r2SCAN+rVV10 gives the reaction BuSH → SBu* + H* (by S-H scission; BuSH = butanethiol) on bare Rh(111) (0.99 nm² cell) (remark: r2SCAN+rVV10's magnetism here may be an artefact) a Bader partial charge on the reacting Rh atom in the transition-state structure of -0.05 e, a Bader partial charge on the reacting S atom in the transition-state structure of -0.01 e and a Bader partial charge on the reacting H atom in the transition-state structure of 0.02 e.